Simulation summary

When a (0001)-oriented surface of trigonal Pd3Ga2Sn4 (P-3m1, trigonal) (slab: large) is calculated with RPBE, the adsorption energy of C by RPBE is 4.69 eV, the adsorption energy of CH3 by RPBE is 0.99 eV and the adsorption energy of C less that of CH3 by RPBE is 3.70 eV.
When the (10-12) surface of SmPd2Pb (P63/mmc) is calculated with RPBE, the adsorption energy of C by RPBE is 2.95 eV, the adsorption energy of CH3 by RPBE is 0.74 eV and the adsorption energy of C less that of CH3 by RPBE is 2.20 eV.
When a (001)-oriented surface of tetragonal Ni2CuZn (P4/mmm, tetragonal) (slab: large) is calculated with RPBE, the adsorption energy of C by RPBE is 0.91 eV, the adsorption energy of O by RPBE is -0.10 eV and the adsorption energy of C less that of O by RPBE is 1.01 eV.
When the (111) surface of ZrCu4Al (F-43m) is calculated with RPBE, the adsorption energy of C by RPBE is 2.87 eV.
We ran RPBE on a (101)-oriented surface of tetragonal LaNiSb2 (P4/nmm, tetragonal) and found that its adsorption energy of C by RPBE is 2.99 eV, its adsorption energy of O by RPBE is -1.12 eV and its adsorption energy of C less that of O by RPBE is 4.11 eV.
When the (010) surface of Zn12ScZrTi4O7N11 (Pc) (slab: large) is calculated with RPBE, the adsorption energy of C by RPBE is 3.57 eV.
We ran RPBE on a (10-11)-oriented surface of rhombohedral CaMgIrCu3 (R3m, rhombohedral) and found that its adsorption energy of C by RPBE is 1.98 eV.
When tetragonal Mo3Be2 (P4/mbm, tetragonal) (slab: large) is calculated with RPBE (remark: +0.51 eV and +0.15 eV on other faces), the adsorption energy of C by RPBE is 0.47 eV.